| crystal | space group | system | theory | remark | E_surf [J m⁻²] |
|---|---|---|---|---|---|
| tetragonal SiS2(110) slab | I-42d | 9.5 Å film | SevenNet-0 (machine-learned potential) | - | 0.52 |
| In2NP | P3m1 | (11-20) surface, 5.7 Å film | GGA-PBEsol | - | 0.65 |
| monoclinic Mn2SiGe(100) slab | P21 | 9.3 Å film | GGA-PBE | - | 1.46 |
| NaNbO3 | R3c | (11-20) surface, 8.1 Å film | GGA-PBE | doubtful: it includes the strain energy of another functional's geometry | 0.97 |
| CaMn2PAs | P3m1 | (11-20) surface, 7.5 Å film | r²SCAN | doubtful: it includes the strain energy of another functional's geometry | 0.98 |
| tetragonal AuIn(110) slab | P4/mmm | 7.8 Å film | PET-OMAD-S (machine-learned potential) | - | 0.47 |
| LaRhSi3 | I4mm | (100) surface, 8.5 Å film | GGA-PBE | doubtful: it includes the strain energy of another functional's geometry | 1.13 |
| Al5NP4 | Imm2 | (100) surface, 7.5 Å film | LDA | doubtful: it includes the strain energy of another functional's geometry | 0.97 |
| orthorhombic Ag2Cd(001) slab | Immm | 9.0 Å film | optB88-vdW | doubtful: it includes the strain energy of another functional's geometry | 1.03 |
| trigonal CaZn2As2(11-20) slab | P-3m1 | 6.3 Å film | PET-MAD-S 1.6 (machine-learned potential) | - | 0.79 |
| InGaTe5 | I-4 | (100) surface, 11.9 Å film | GGA-PBEsol | - | 0.24 |
| chalcopyrite MgSiAs2(110) slab | I-42d | 10.5 Å film | SevenNet-l3i5+D3(BJ) (machine-learned potential) | - | 0.86 |
| tetragonal RuNiAl2(110) slab | P4/mmm | 8.4 Å film | GGA-PBE | doubtful: it includes the strain energy of another functional's geometry | 1.93 |
| trigonal GaAlNP(11-20) slab | P3m1 | 6.9 Å film | SevenNet-l3i5 (machine-learned potential) | - | 0.35 |
| tetragonal NiZnAl4(100) slab | I422 | 12.1 Å film | GGA-PBEsol | - | 1.32 |
| CdSnO3 | Pnma | (001) surface, 8.2 Å film | MACE-MPA-0 (machine-learned potential) | - | 1.08 |